DFT results

- AlCu₂ScO₄ (C2/m): DFT (PBEsol) unit-cell parameter a 11.41 angstrom, cell length b 3.024 angstrom, lattice constant c 5.287 angstrom, crystallographic density Dx 4.846 g cm⁻³, mean nearest-neighbour (NN) spacing 1.872 angstrom, lattice angle β of the conventional cell 98.71 deg
- brucite H2MgO2 (P-3m1), neutral H vacancy, 45-atom cell: r2SCAN+rVV10 net μ_spin per cell 1 μB, largest local magnetic moment (spin contribution) 0.776 μB
- AlCsO₂ (Fd3̄m), Alᵢ (q = 0), 32-atom cell: PBE0@PBE calculated widest band gap in the vicinity of the Fermi level 2.403 eV, calculated electronic gap between occupied and empty levels 2.127 eV, net μ_spin per cell 1 μB, largest local magnetic moment (spin contribution) 0.133 μB
- CrF3 (R-3c), (10-10) surface, 5.7 Å film: r2SCAN meta-GGA calculated band gap 1.3 eV
- Au₂Pt₃Ag(100) slab (C2), 7.0 Å film: rev-vdW-DF2 workfunction 5.8 eV
- alpha-cristobalite SiO2 (P41212), (001) surface, 7.0 Å film: HSE06 hybrid DFT E_vac − E_VBM 9.3 eV; vs expt.: SiO2 (amorphous): ionisation energy = 9.4 eV
- 2H-SnS₂ (P3̄m1), free-standing 2D crystal, 3 layers: PBE+D3(BJ) hole effective mass (harmonic mean over directions) 1.992 m0
- Ga2AlPAs2 (I-4m2), (100) surface, 4.0 Å film: revPBE+D3 calculated band gap 1.8 eV
- SnZrS₄ (P2/m), free-standing 2D crystal, 1 layer: PW91 electron affinity χ 6.4 eV
- NiRuGeSi (P2₁), v_Ge (q = 0), 32-atom cell, from the pure elements: r2SCAN meta-GGA ΔEf 1.8 eV
- ZnLaO₂ (P4/mmm): MS2 electronic density of states near the Fermi level (within about 0.4 eV) 0.252 states/eV per atom
- Zr₄As₅P₃ (Pm): vdW-DF-cx electronic density of states near the Fermi level (within about 0.4 eV) 0.184 states/eV per atom
- As₂Te₃ (C2/m), free-standing 2D crystal, 3 layers: PBEsol+D3 E_vac − E_VBM 4.8 eV
- BaCO3 (Pnma), (001) surface, 17.7 Å film: PBE+D3(BJ) E_vac − E_VBM 4.0 eV
- AlAuTe₂(112̄0) slab (R3m), 8.9 Å film: revPBE+D3(BJ) E_vac − E_VBM 5.2 eV
- Sn₂CuPt (P3̄m1): DFT (PBE) (remark: doubtful: it includes the strain energy of another functional's geometry) enthalpy of formation -0.2 eV/atom
- MgHgZnTe3 (P3m1), (11-20) surface, 6.7 Å film: DFT (PBE) E_vac − E_VBM 5.2 eV
- beta-NaFeO2-type InLiSe₂(010) slab, 8.6 Å film: PBE0@PBE E_vac − E_VBM 7.1 eV
- MoWNb(010) slab (Fmm2), 6.8 Å film: DFT (PBE) (remark: doubtful: it includes the strain energy of another functional's geometry) surface energy per unit area 2.9 J/m2
- AlOCl (Pmmn), free-standing 2D crystal, 2 layers: DFT-LDA E_vac − E_VBM 7.9 eV
- W₂GeSi₃(010) slab (Amm2), 6.9 Å film: SevenNet-l3i5 (machine-learned potential) surface energy per unit area 1.6 J/m2
- Nb₄LiNaO₁₀ (C2/m): DFT (PBEsol) average volume per atom 12 A^3/atom
- Ta2Si (I4/mcm), Sn substituting for Si, 12.5% Sn: r2SCAN meta-GGA unit-cell parameter a 6.212 angstrom, lattice constant c 5.109 angstrom, average nearest-neighbor distance at the 10-coordinate dopant site 2.723 angstrom, volume change per atom 2.615 %
- Ni₂O₃(0001) slab (R3̄c), 6.6 Å film: HSE06 hybrid DFT net magnetic moment μ 0.4 μB per atom
- PdPtFe₂(110) slab (Pmmm), 8.7 Å film: DFT (PBEsol) electronic density of states near the Fermi level (within about 0.2 eV) 0.892 states/eV per atom, spin polarization P close to the Fermi level -60.50 %, largest local magnetic moment (spin contribution) 3.066 μB
- zinc-blende GaP (F-43m), neutral Ga interstitial, 32-atom cell: DFT (PBEsol) largest displacement of a host atom 0.103 angstrom
- RbCl (Cmmm), Se_Cl, under -1.2% of biaxial strain in the (110) plane, 1 in 16: DFT (PBEsol) (remark: doubtful) largest local magnetic moment (spin contribution) 0.703 μB
- GeSb₂Te₄ (R3̄m), Mg_Sb, 1 in 8: PET-MAD-S 1.6 (machine-learned potential) substitution energy -1.2 eV
- diamond-cubic Ge (Fd-3m), neutral Ge interstitial, 32-atom cell, from the pure elements: MACE-MPA-0 (machine-learned potential) ΔEf 2.7 eV
- NiCoHfSi₂(100) slab (P4/nmm), 7.4 Å film: DFT-LDA electronic density of states near the Fermi level (within about 0.2 eV) 0.768 states/eV per atom
- AlSc₃N₄(010) slab (C2/m), 7.7 Å film: DFT (PBEsol) electron affinity χ 2.9 eV
- MgBaC₂O₆(112̄0) slab (R3̄m), 7.5 Å film: r2SCAN meta-GGA E_vac − E_VBM 6.8 eV